| Compound | Space group | Method | net magnetization [μ_B/atom] |
|---|---|---|---|
| Ga₃Ge₄P₃ | Imm2, No. 44 | r²SCAN | 0.00 |
| rhombohedral KNbO₃ | R3m, No. 160 | r2SCAN+rVV10 | 0.00 |
| quartz-type BPO4 | P3121 | r²SCAN | 0.00 |
| Zn₂SnO₄ | Pbam, No. 55 | r²SCAN | 0.00 |